{"compound": "copper", "space_group": "No. 225", "system": "substitutional Si-F pair (both on Cu sites), 108-site supercell, 3.97 Å apart, on lattice sites 3.57 Å apart, sharing no host neighbours", "method": "RPBE on rescaled r2SCAN geometries", "remark": "the same calculation in r2SCAN missed its lab check on indium's pairs in Cu and Ag", "binding energy (positive if they attract) [eV]": 0.097}